| Compound | Space group | System | Functional | Remark | ¹³C Fermi contact term a [MHz] | ¹³C anisotropic hyperfine parameter b (A∥ = a + 2b) [MHz] | Atomic spin population (Voronoi partitioning) [electrons] |
|---|---|---|---|---|---|---|---|
| 4H-SiC | P63mc | vacancy of Si next to interstitial O, 4H polytype, charge +1, spin 1/2, on the hexagonal site of Si, about Cs symmetry, nucleus: C with 4 Si at 1.88 to 1.89 Å, 2.89 Å from the atom with the most spin | PBEsol on HSE06 geometries | a lower, rearranged state exists | 11.8 | 4.95 | 0.046 |